Calculated properties

With RPBE, we obtain for a pseudomorphic double layer of rhodium on the (111) surface of copper (remark: the added element's arrangement is assumed) a work function of 5.06 eV.